Computed values

LC-ωPBE-D3(BJ)/SMD//B3LYP-D4 predicts that Zr–N bond cleavage in Zr(OH)₃-NH₂ (a cluster model of an oxidized zirconium nitride surface) by HF₂⁻ in aqueous solution (3 further explicit waters, etchant at 1 mol/L, a path on which the metal first binds the new group) (remark: this method missed its lab check; the change with temperature is unreliable; the metal has fewer neighbors than in many solids, so may react far more easily than its film; the metal may hold too few waters; ωB97M-V's barriers on metals are below measured ones) has a log10 of the reaction rate per bond in 1/s from the Eyring equation at 80 °C with 1 M etchant of 5.9.
r2SCAN+rVV10 predicts that scandium-doped wurtzite GaN, 33.3% of cation sites, column-ordered along the c direction (stress-free, Ga32Sc16N48 cell) has a mean qB(Ga) of 1.64 e, a mean qB(Sc) of 1.90 e and a mean qB(N) of -1.73 e.
optB88-vdW//rev-vdW-DF2 gives Ru(cymene)(chd) adsorbed on Ru(0001) precovered with 5.0 H per nm² (1.59 nm² cell, chd: 1,3-cyclohexadiene, cymene: p-cymene) (remark: the same calculation in rev-vdW-DF2 missed its lab check on clean surfaces; the search may have missed a lower arrangement of the layer) an adsorption energy, with more negative values meaning stronger binding of -1.67 eV and a change in adsorbate binding energy from the clean surface (positive = weakened, negative = strengthened) of 0.09 eV.
RPBE//r2SCAN+rVV10 gives the reaction H* + H* → H2(g) (recombinative desorption; both atoms leave one Si atom) with both atoms from the first of two neighbouring top atoms that aren't dimerised (SiH-H and SiH-H) on H-terminated Si(001)-(2×1) under +3.0% in-plane strain (2.51 nm² cell) (remark: r2SCAN+rVV10 missed its lab check on barriers; the saddle may be that of another motion) an Ea of 1.87 eV and a reverse activation energy from the adsorbed products of 0.09 eV.
PBEsol on HSE06 geometries predicts that silicon-site boron next to silicon-site boron (BSi–BSi) in 4H-silicon carbide (space group P6₃mc) (4H polytype, charge -1, spin 1/2, on the hexagonal site of Si and the hexagonal site of Si, about C1 symmetry) has a total boron spin population of 0.05 electrons, a total carbon spin population of 0.86 electrons and a total silicon spin population of 0.09 electrons.
r2SCAN + a Boltzmann size-effect model predicts that AlCu₃ (space group Pmmn) ((011) top surface, current along [100], single crystal with fully diffuse surfaces, with the a axis shorter than b) (remark: not checked against measurements; its bulk resistivity comes from a calculation that missed its lab check) has a square-wire resistivity at 295 K and 5 nm linewidth of 18.7 uOhm cm, a square-wire resistivity at 295 K and 10 nm linewidth of 11.0 uOhm cm and a square-wire resistivity at 295 K and 20 nm linewidth of 7.13 uOhm cm.
PBEsol gives nitrogen atoms inserted at random interstitial positions in scandium trialuminide (space group Pm3̄m) (12.0 per 100 lattice sites) a typical dNN(N–N) of 2.88 Å, a typical shortest N–Sc distance for each N atom of 2.17 Å, a typical shortest N–Al distance for each N atom of 1.99 Å, a typical dNN(Sc–Sc) of 3.98 Å, a typical shortest Sc–Al distance for each Sc atom of 2.83 Å and a typical dNN(Al–Al) of 2.85 Å.
r2SCAN gives an O atom (bonded to 3 Ga; to 4 Ga without the defect; 3.97 Å from the defect) at interstitial H (charge +1; as a hydroxyl; nearest metals Ga at 2.3 Å, Ga at 2.4 Å, Zn at 2.4 Å, Ga at 2.7 Å and Ga at 2.8 Å) in amorphous Ga-Zn oxide (Ga:Zn = 5:1) (remark: such values missed their lab check; a learned potential made the glass) a ¹⁷O C_Q of 2.91 MHz and an EFG tensor asymmetry of 0.69.
r2SCAN+rVV10 predicts that (cyclopentadienyl)trimethoxohafnium adsorbed on a-HfO₂ slab with 6.7 surface OH per nm² (1.19 nm² cell) (remark: not checked against measurements; one patch of a glass that a learned potential made) has a molecular adsorption energy, E(surface + molecule) − E(surface) − E(molecule) of -2.90 eV.
HSE06 predicts that silicon-site iron (FeSi) in sinoite (disilicon dinitride oxide) (charge -2, spin 2, about C1 symmetry, nucleus: Si with 1 O at 1.56 Å and 3 N at 1.74 to 1.75 Å, 3.13 Å from the atom with the most spin) (remark: the isotropic part lacks core polarization) has a ²⁹Si Fermi contact term of -5.51 MHz and a ²⁹Si anisotropic HFCC A_aniso (A∥ = A_iso + 2A_aniso) of -0.59 MHz.
HSE06//r2SCAN+rVV10 predicts that the reaction O(surface) + F2(g) → 2 F(surface) + 1/2 O2(g) on fluorinated bixbyite In2O3(111), with 3.4 bridging F per nm², after replacing 2.3 O per nm² by 2 F each (1.78 nm² cell) (remark: not checked against measurements; a rebuilt layer, which a real surface needn't reach) has a mean differential reaction energy over the range from zero to this coverage of -4.40 eV.
r2SCAN with HSE06 band edges gives interstitial Fe in zinc-blende GaP (space group F-43m) (remark: a lower state may be missing) a highest stable defect charge state of 2 e and a minimum stable charge state of 0.00 e.